First-principles data

crystal & case & method & remark & passivation reaction energy (negative if exothermic) exchanging atoms with α-rhombohedral B and Si (Fermi level at mid-gap of Si0.75Ge0.25) [eV] \\
\hline
Si dangling bond (backed by two Si and one Ge) with B in place of the Si near the interface of HfO2/SiO2 on Si0.75Ge0.25(001) strained to Si & 0.5 Å below interface 1 on the Si$_{0.75}$Ge$_{0.25}$ side, top SiO$_{2}$/Si$_{0.75}$Ge$_{0.25}$(001) interface & HISS & one site in one model; not checked against measurements & 0.84 \\